{"compound": "Si", "space_group": "Fd-3m", "system": "Ir on Si's site at the perfect screw dislocation, Burgers vector 1/2⟨110⟩, line along ⟨110⟩, core structure: glide set, reconstructed with a double period, one defect per 15.4 Å of line", "method": "r2SCAN", "distance from Ir to its nearest atom (in the bulk, charge +1) [Å]": 2.32, "Löwdin charge of Ir (in the bulk, charge +1) [e]": 0.17}
{"compound": "interstitial iridium impurity in amorphous hydrogenated carbon (a-C:H, 36% H)", "system": "charge -1, mean over cells' lowest sites", "method": "r2SCAN", "remark": "this method missed its lab check; the glass is a bond-switching model; charge or spin leaves the guest in some cells", "distance from Ir to its nearest atom [Å]": 1.57}
{"compound": "Ir_i in amorphous Al2SiO5", "system": "charge +1, mean over cells' lowest sites", "method": "r2SCAN", "remark": "this method missed its lab check; a learned potential made the glass", "distance from Ir to its nearest atom [Å]": 2.06}